Simulation summary

Within r²SCAN+rVV10, Sb4AsN35 [P1] (no spin) is found to have a volume of 14.8 Å³/atom.

a (0001)-oriented Ti7Ga4O16 surface [R-3m] was studied in r2SCAN meta-GGA (remark: on the second side of (0001), next to Ga), where its barrier to splitting gaseous H2 in r2SCAN equals 0.78 eV, its energy of H2's fragments side by side in r2SCAN equals -0.31 eV and its transition-state energy for splitting H2 in r2SCAN equals 0.78 eV.

Within r2SCAN meta-GGA, MnCo7As24 [R-3] is found to have a magnetic moment of 0.06 μB/atom.

a (001)-oriented Ag5CsSe3 surface [P42/mnm] was studied in r2SCAN meta-GGA, where its surface energy equals 0.38 J/m2.

Within r²SCAN+rVV10, Be4CsAs3 [P4/mmm] is found to have a magnetic moment of 0.00 μB/atom.

Within HSE06 hybrid DFT, GaZnCd2SbTe3 [Pmn21] is found to have a calculated band gap of 1.34 eV.

Within r2SCAN meta-GGA, Pt5Ba7 [C2/m] is found to have a magnetic moment of 0.00 μB/atom.

Ti3SiB5 [Cmcm] was studied in r2SCAN meta-GGA, where its formation energy equals -0.96 eV/atom.

Within r2SCAN meta-GGA, Ti2LiO4 spinel is found to have a calculated band gap of 0.00 eV.

Within r²SCAN+rVV10, Bi5ZnTi2Cs [Cmmm] is found to have a density of 8.13 g/cm³, an energy above competing phases of 36 meV/atom, a cohesive energy of 3.05 eV/atom and a states at Fermi level of 0.42 per eV per atom.

Within r2SCAN meta-GGA, TiWC2 [R3m] is found to have a formation energy of -0.57 eV/atom.

Within r2SCAN meta-GGA, Ti12Zn5MgO30 [P1] is found to have a density of 4.24 g/cm³, an energy above competing phases of 26 meV/atom and a cohesive energy of 6.09 eV/atom.

The (101) surface of Mo4Si7 [P-4c2] was studied in r2SCAN meta-GGA, where its surface energy equals 2.03 J/m2.

PtMg5Ca18O24 [P1] was studied in PBE0, where its largest atomic moment equals 1.23 μB and its magnetisation equals 0.04 T.

Within r2SCAN meta-GGA, Ba2Pd6Si [Fm-3m] is found to have a volume of 19.8 Å³/atom.

yttrium oxyborate [Pnma] was studied in r2SCAN meta-GGA, where its shear modulus equals 60 GPa and its Young's modulus equals 158 GPa.

Within r2SCAN meta-GGA, a (11-22)-oriented Cu5NiCa6As6 surface [P-62m] (remark: on the NiCu2As3 side of (11−22), next to Ca and Ni) is found to have an energy of CH4's fragments side by side in r2SCAN of -0.45 eV.

Within the study of a defect (r²SCAN, against HSE06's band edges), O-site F in strontium tantalum oxynitride [P212121] is found to have a defect's formation energy in mid-gap, under the growth that favours it of -0.36 eV.

Bi6Mo2O15 [P1] was studied in HSE06 hybrid DFT, where its calculated least direct gap equals 3.56 eV.

Co2V [P42/mnm] was studied in r2SCAN meta-GGA, where its formation energy equals -0.03 eV/atom.

Within r²SCAN+rVV10, Sb2TeSe2 [R3m] is found to have an energy of the cheapest swap of two unlike atoms of 0.97 eV.

NaSrP [F-43m] was studied in r2SCAN meta-GGA, where its formation energy equals -0.97 eV/atom.

Within r²SCANh, Ca23HgSb8(BO3)8 [P1] is found to have a calculated band gap of 1.07 eV.

Within r2SCAN meta-GGA, IrOs2Re [Cmcm] is found to have a density of 22.27 g/cm³, an energy above competing phases of -9 meV/atom, a cohesive energy of 7.89 eV/atom and a states at Fermi level of 0.50 per eV per atom.